Computed values

## Sc$_4$PtZn$_2$Ga (R-3m), Hf$_\text{Sc}$ defect (8-fold site), 1 in 16
HSE06 results
DOS within ~0.4 eV of E$_F$: 0.370 states/eV per atom